hexagonal BiInAu4 (No. 187) by DFT-PBEsol -> DOS within ~0.2 eV of EF 0.387 states/eV per atom